{"formula": "MoO2Br2", "sg": "Fmm2", "xc": "rev-vdW-DF2", "volume [Å³ per atom]": 22.6}
{"formula": "YbGaAl", "sg": "P6_3/mmc", "xc": "DFT-r2SCAN", "volume [Å³ per atom]": 20.4}
{"formula": "Sr2ScMoO6", "sg": "I4/m", "xc": "DFT-r2SCAN", "density [g/cm³]": 5.33, "energy above competing phases [meV/atom]": -19, "cohesive energy [eV/atom]": 6.13, "states at Fermi level [per eV per atom]": 0.29}
{"formula": "KTlTe2", "sg": "I4/mcm", "xc": "DFT-HSE06", "calculated least direct gap [eV]": 1.14, "density [g/cm³]": 5.75, "energy above competing phases [meV/atom]": 9}
{"formula": "Mn2FeAsO6", "sg": "R3", "xc": "r2SCAN+U", "volume [Å³ per atom]": 10.6}
{"formula": "TaVNi2B6", "sg": "Amm2", "xc": "DFT-r2SCAN", "shear modulus [GPa]": 159, "Young's modulus [GPa]": 402}
{"formula": "K3HgCd2Sb3", "sg": "P-62m", "xc": "HSEsol", "net magnetic moment [μB per atom]": 0.00}
{"formula": "Li3Ni4CoO8", "sg": "C2/m", "xc": "DFT-r2SCAN", "remark": "the magnetic order is undecided", "net magnetic moment [μB per atom]": 0.12}